DFT results

LuSBr (Pmmn, orthorhombic), p-type carriers
functional: HSE06+SOC
peak thermoelectric power factor per relaxation time at 300 K: 4.9 ×10¹⁰ W/(m K² s)
peak thermoelectric power factor per relaxation time at 600 K: 16 ×10¹⁰ W/(m K² s)
peak thermoelectric power factor per relaxation time at 900 K: 29 ×10¹⁰ W/(m K² s)

BaSr2Al2Sn2 intermetallic (Immm, orthorhombic)
functional: r2SCAN
ħω_p,a: 2.8 eV
plasma energy ħω_p in the b direction: 2.4 eV
plasma frequency ωp along c: 0.80 eV